## bare (0001) surface of α-Al₂O₃, surface Al atom (bonded to 3 O, and to C of the adsorbate; 0.7 Å above the adsorbate-free surface's top heavy atom) beside reacted SiMe3(OMe) (split into C3H9OSi (on Al and O) and CH3 (on Al)), coverage 0.73 per nm²
PBEsol ΔSCF on r²SCAN+rVV10 geometries results
remark: its lab check passed, but had no case like this; other products may be lower
core-level Al 2p3/2 binding-energy shift (relative to the substrate's own line): -0.57 eV